DFT results

crystal, symmetry, functional, remark, result
orthorhombic BeAl2Se4, "Pmn2_1, No. 31", r2SCAN+rVV10, -, mean atomic volume 22.3 Å³ per atom
monoclinic AlRe3O12, "C2/c, No. 15", r2SCANh, -, magnetic moment 0.00 μB/atom
cubic ordered In2.5Ga0.5O4, "F-43m, No. 216", "r2SCAN+rVV10, from the optical spectrum", -, ħω_p (Drude) 3.27 eV
trigonal Ra7BaPd2Te2, "P-3m1, No. 164", r2SCAN+rVV10, -, B0 14 GPa
triclinic AgNiCoO4, "P-1, No. 2", r2SCAN meta-GGA, -, magnetic moment 0.00 μB/atom
monoclinic Tl2PdAs4Se8, "C2/c, No. 15", r2SCAN+rVV10, -, shear elastic modulus 8 GPa; Young's modulus (Y) 22 GPa
monoclinic Cs3BaZrSbTe3, "P2_1/c, No. 14", r2SCAN meta-GGA, -, density 4.12 g cm⁻³; cohesive energy of the solid 3.36 eV/atom
orthorhombic LiTiO2, "Pmc2_1, No. 26", r2SCAN meta-GGA, -, shear elastic modulus 85 GPa; Young's modulus (Y) 210 GPa
orthorhombic AuBSe2 (1 1 0) surface, "Pna2_1, No. 33", r2SCAN meta-GGA, perhaps lowered by a distortion, specific surface energy 0.13 J m⁻²
orthorhombic Li3CaMgGe4, "Amm2, No. 38", "r2SCAN, for the best-conducting or the mean polarisation", -, lowest plasmon energy (best-conducting or mean polarization) 13.61 eV
SeO2, P42/mbc, HSE06+D3, -, magnetic moment 0.00 μB/atom
Sb3O3(BO3), P21, r2SCAN+rVV10, -, magnetic moment 0.00 μB/atom